Sb in place of one Rh atom 5.2 Å below the Rh(110) surface / RPBE on rescaled rev-vdW-DF2 geometries (remark: the same calculation in rev-vdW-DF2 missed its lab check on pure metals) / substitution energy (Sb taken from gaseous SbH3 minus 3/2 H2, Rh returned to solid Rh): -1.38 eV
P in place of one Si atom 4.6 Å below the Si/Ti-terminated C54-TiSi2(131) surface, axes a < b < c / r2SCAN+rVV10 on rescaled rev-vdW-DF2 geometries (remark: the same calculation in rev-vdW-DF2 missed its lab check on pure metals) / substitution energy (P taken from gaseous PH3 minus 3/2 H2, Si returned to solid Si): -0.64 eV
substitutional Br on one Si site 0.5 Å below the Si-terminated (112) surface of tetragonal MoSi2, off-site relaxation of Br / BEEF-vdW on rescaled rev-vdW-DF2 geometries (remark: the same calculation in rev-vdW-DF2 missed its lab check on pure metals) / substitution energy (Br taken from gaseous HBr minus ½ H2, Si returned to solid Si): -0.40 eV / segregation energy (from the like site 4.4 Å deep, negative if this site is favored): -4.43 eV